NaAcPo2 in R-3m, rhombohedral; optPBE-vdW; electron band mass: 0.45 m0
manganese platinum sulfide Mn3PtS8 in R-3m, rhombohedral, ultrathin sheet, 2L; HSE06 hybrid DFT; valence band maximum below the vacuum level: 6.22 eV